Calculated properties

## F⁻-mediated splitting of Ge(OH)2F-SiH3 (SiGe model cluster) at its Ge–Si bond under aqueous conditions, 3 additional explicit water molecules, 1 M etchant, associative mechanism
PBE0-D3(BJ)/SMD//B3LYP-D4 results
remark: this method missed its lab check
Gibbs energy of the first transition state relative to the separated reactants (Ge-F forms, 25 °C): 14.3 kJ/mol